Zn6SSe4Te (P3m1) by DFT-PBEsol (remark: without LO-TO splitting) => highest Γ-point phonon frequency 314 cm⁻¹
orthorhombic K₂ZnTe₂ (Ibam, No. 72) by DFT-HSE06 => lattice constant a 7.342 Å, unit-cell parameter b 14.12 Å, c-axis lattice parameter 6.988 Å, density ρ 3.658 g/cc, average nearest-neighbor distance ⟨dNN⟩ 3.036 Å
hexagonal VZn₂ (P6/mmm, No. 191) by DFT-r2SCAN (remark: not the ground state; doubtful) => density ρ 7.377 g/cc, average nearest-neighbor distance ⟨dNN⟩ 2.512 Å, lattice constant a 4.146 Å, c-axis lattice parameter 2.748 Å, average nearest-neighbor distance at the 11-coordinate Zn site 2.658 Å
B20 ruthenium monosilicide, uniaxial [001] strain of -3% by DFT-r2SCAN (remark: without LO-TO splitting) => highest Γ-point phonon frequency 455 cm⁻¹